## monoclinic ZnSiPAs (Cc), substitutional Ge impurity at the Si site (Ge_Si), sublattice concentration 1/8
GGA-PBEsol results
energy of substitution: 0.31 eV